Computed values

Cu2RhTi(112) surface [I4/mmm]; r²SCAN+rVV10; surface energy per unit area: 2.23 J/m^2
Sn16In31CuSe16(111) surface [P2]; r²SCAN+rVV10; surface energy per unit area: 0.55 J/m^2
Al4Mg8La(111) surface [I4/mmm]; r²SCAN; surface energy per unit area: 0.83 J/m^2
SbO5P(11-2) surface [C2/c]; r²SCAN; surface energy per unit area: 1.14 J/m^2